I2* dissociation into 2 I* on the Co/Si-terminated CoSi₂(110) surface by harmonic transition-state theory on RPBE//rev-vdW-DF2 (remark: no saddle, as the path falls straight to the products; a reactant or product has no intact minimum) => log10 kb (s⁻¹ per site, unit coverages) at 300 °C -0.3
the reaction Si2H6* → 2 SiH3* on Si-terminated PtSi(011) (axes b < a < c) precovered with 3.8 CH2CHCH2 per nm², 1.58 nm² cell by harmonic transition-state theory on RPBE//rev-vdW-DF2 (remark: the barrier may be too high, as the path starts above the reactants' lowest state) => log10 kb (s⁻¹ per site, unit coverages) at 300 °C -8.2, log10(reaction probability per collision from the gas) at 300 °C, site blocking by the layer ignored -21.9
reaction Ta((CH3)3CN)* → Ta* + (CH3)3CN* on Al-terminated Al3Ta(110) precovered with 17.2 Al per nm², 1.4 nm² cell by harmonic transition-state theory on RPBE//rev-vdW-DF2 (remark: the surface itself rearranges; an adsorbed state may be short-lived; the barrier may be far too high, as the path may not begin at the reactant's lowest pose; a lower path, on which other bonds change too, may exist; only an estimate, as no saddle converged) => log10 kb (s⁻¹ per site, unit coverages) at 300 °C -1.7
reaction Al(Me-amd)(C2H5)2* → Al(Me-amd)(C2H5)* + C2H5* on Al/Cu-terminated θ-CuAl2(101), Me-amd: N,N'-dimethylacetamidinate by harmonic transition-state theory on RPBE//rev-vdW-DF2 => log10 kb (s⁻¹ per site, unit coverages) at 300 °C 5.6, log10 of the reaction probability per incident gas molecule at 300 °C -12.3